The band of the skeletal bend at CH bonded to two C and Ru (mixed with the bend of CH bonded to two C and Ru; skeletal bend at Ru bonded to five C and two O; the higher in wavenumber of 2 such; one mode per cell) at the reacting site before the step O-Ru(C5H5)* + HCOOH → O-Ru(O2CH)* + CpH (earlier: RuCp2 binds at O-H and loses Cp as CpH) on hydroxylated (101) face of α-cristobalite SiO2 with 4.9 OH nm⁻² present as single silanols (in-plane cell area of 1.6 nm²) was studied in rev-vdW-DF2 (remark: not checked against measurements), where its IR intensity per cell with the field normal to the surface equals 1.3 km/mol.